## NbTaLi2O6 (R3)
a fit to the RPA's screening (on r²SCAN's bands) results
screening wave vector: 1.40 Å⁻¹